Calculated properties

Calculations on the bimolecular gas-phase insertion step SiF<sub>2</sub> + B(CH<sub>3</sub>)<sub>3</sub> → CH<sub>3</sub>B(CH<sub>3</sub>)SiF<sub>2</sub>CH<sub>3</sub> with PBE0-D3(BJ) on a saddle from the learned potential OrbMol-v2 (remark: not checked against measurements; DFT didn't confirm this saddle) yield an E<sub>el</sub>(TS) − ΣE_el(isolated reactants) for the singlet path of -25.5 kJ mol⁻¹.
Calculations on the bimolecular oxidative-addition reaction between IrCl3(g) and Si2H6(g) producing Ir(SiH3)2Cl3(g) with PW6B95-D3(BJ) on a saddle from the learned potential OrbMol-v2 (remark: not checked against measurements; DFT didn't confirm this saddle; strong spin-orbit coupling is left out) yield an E<sub>el</sub>(TS) − ΣE_el(isolated reactants) for the singlet path of -102.6 kJ mol⁻¹.
Calculations on the gas-phase formation of Rh(CH<sub>3</sub>S)(CO)<sub>2</sub> and HCl from RhCl(CO)<sub>2</sub> and CH<sub>3</sub>SH by protonolysis with PW6B95-D3(BJ) on a saddle from the learned potential OrbMol-v2 (remark: not checked against measurements; DFT didn't confirm this saddle) yield an E<sub>el</sub>(TS) − ΣE_el(isolated reactants) for the singlet path of -19.5 kJ mol⁻¹.
Calculations on the gas-phase abstraction Co(tmeda)Cl<sub>2</sub> + Cl → Co(CH<sub>3</sub>N(CH<sub>3</sub>)CH<sub>2</sub>CHN(CH<sub>3</sub>)CH<sub>3</sub>)Cl<sub>2</sub> + HCl (tmeda: tetramethylethylenediamine) with ωB97M-V on a saddle from the learned potential OrbMol-v2 (remark: not checked against measurements; DFT didn't confirm this saddle) yield an E(TS) − E(separated reactants), triplet path of 14.9 kJ mol⁻¹.